Calculated properties

ordered GeS0.5Te0.5 [Pm, no. 6], biaxial ε_∥ = -0.8%, (001) plane; GGA-PBE; energy relative to the unstrained cell 1.165 meV/atom; mean in-plane stress, positive in tension -0.733 GPa
ordered Sc0.5Al0.5N [P3m1, no. 156], at a pressure of 4 GPa; GW (G₀W₀@PBEsol); computed smallest direct gap 4.584 eV
B6N5P [Cm, no. 8], ε_biax = +2% in the (010) plane, all other strains zero; r²SCAN; energy relative to the unstrained cell 14.01 meV/atom; mean in-plane stress, positive in tension 15.69 GPa
NiRuTi2Si2 [R-3m, no. 166]; PET-OMat-S (machine-learned potential); energy of formation -0.37 eV per atom